Computed values

Compound  System  Functional  Remark  lg θ_eq for molecular adsorption at 250 °C, with no reactions considered
non-crystalline SiO2 with 4.1 surface OH groups per square nanometer  Mo(CO)6 adsorbed on a full inhibitor layer of trimethoxy(propyl)silane (bound by Si(nPr)(OMe)3 + H* → SiC5H13O2* + CH4O; 2.8 per nm²), 1.45 nm² cell, gas at 10 Pa  transition-state theory on r²SCAN+rVV10  not checked against measurements; one patch of a glass that a learned potential made; the slab has a lower form; with estimated vibrations  -8.8
amorphous Si3N4 with 4.3 NH2 and 4.3 NH per nm²  Mo(C6H6)2 adsorbed on a full inhibitor layer of acetic acid (bound by AcOH + NH2* → C2H3O2* + NH3; 4.3 per nm²), less one molecule per cell,, 1.16 nm² cell, gas at 10 Pa  transition-state theory on optB88-vdW//r²SCAN+rVV10  not checked against measurements; a structure isn't fully relaxed; one patch of a glass that a learned potential made; the slab has a lower form; with estimated vibrations  -3.5